Computed values

Task: estimate the HSE06 result for monoclinic GeAs5 (space group C2/m).
Answer: mean atomic volume 19.4 Å^3/atom

Task: estimate the PBEsol result for Y at the Ba position (Y_{Ba}) in orthorhombic Ba2CuO3 (space group Immm) (25% Y substitution).
Answer: density of states within about 0.4 eV of the Fermi energy 0.255 states/eV per atom

Task: estimate the PET-OMat-S (machine-learned potential) result for monoclinic Cs2SrZn2S4 (space group C2/m).
Answer: mean atomic volume 29.0 Å^3/atom

Q: What does MACE-MPA-0 (machine-learned potential) give for the (101) surface of Sc3PtNi2 (space group P4/mmm) (12.0 Å film)?
A: The E_surf is 1.51 J m⁻².

Q: What does LDA give for Sn at the Ta position (Sn_{Ta}) in tetragonal NiTa2O6 (space group P4_2/mnm) (1 out of 8) (remark: doubtful: the moment doesn't fit the electron count, so bands are partly filled on this k-mesh)?
A: The total magnetic moment per cell is 7.307 μ_B and the maximum site-projected spin moment is 1.566 μ_B.

Q: What does PET-OMAD-S (machine-learned potential) give for a (100) slab of TlSe-type In0.5Ga0.5Se (8.1-Å-thick slab)?
A: The E_surf is 0.14 J m⁻².

Q: What does HSE06 give for a (11-20) slab of rhombohedral Pt2CuIn4 (space group R-3m) (10.7-Å-thick slab)?
A: The vacuum work function is 4.26 eV.

Q: What does r2SCAN give for a neutral Ga vacancy defect (Vac_{Ga}) (site 3 of 3) in orthorhombic InGa6P7 (space group Imm2) (28-atom supercell)?
A: The average outward relaxation of the first-neighbor shell around the defect is -0.060 Å and the maximum host-atom displacement is 0.286 Å.

Task: estimate the PBEsol result for a neutral La vacancy defect (Vac_{La}) (site 1 of 7) in monoclinic La7RuPt4 (space group Cm) (36-atom supercell).
Answer: density of states within about 0.4 eV of the Fermi energy 0.766 states/eV per atom

Q: What does HSE06 give for trigonal TlMnAlF6 (space group P312)?
A: The calculated largest eigenvalue gap in the neighborhood of the Fermi level is 5.369 eV, the calculated occupied-unoccupied gap is 5.369 eV and the maximum site-projected spin moment is 4.475 μ_B.

Q: What does HSE06 give for F substituting for O in RaBiO2I (space group C2/c) (1 in 12) (remark: doubtful: a label or description may not fit the structure that was computed)?
A: The mean distance between the dopant and its 2 nearest neighbours is 2.511 Å.

Q: What does BLYP give for Cd at the Cu position (Cd_{Cu}) in tetragonal CuHg2BSe4 (space group I-4) (1 out of 5) (remark: doubtful: it includes the strain energy of another functional's geometry)?
A: The substitutional energy is -0.38 eV.

Q: What does HSE06 give for a neutral Ir vacancy defect (Vac_{Ir}) (site 2 of 2) in orthorhombic CrIr3 (space group Pmmn) (32-atom supercell)?
A: The density of states within about 0.4 eV of the Fermi energy is 0.634 states/eV per atom.

Task: estimate the PBEsol result for tetragonal USbS (space group P4/nmm).
Answer: density of states within about 0.2 eV of the Fermi energy 1.861 states/eV per atom, spin polarisation in the vicinity of the Fermi level 80.53 % and maximum site-projected spin moment 2.074 μ_B

Q: What does r2SCAN give for neutral Nb on the Ta site (Nb_{Ta}) (site 1 of 3) in orthorhombic Ta5NbMo6 (space group Immm) (24-atom supercell)?
A: The average outward relaxation of the first-neighbor shell around the defect is -0.003 Å and the maximum host-atom displacement is 0.008 Å.

Task: estimate the r2SCAN result for Bi at the Si position (Bi_{Si}) in orthorhombic ZnSiO3 (space group Ibam) (1 out of 8).
Answer: total magnetic moment per cell 1 μ_B and maximum site-projected spin moment 0.221 μ_B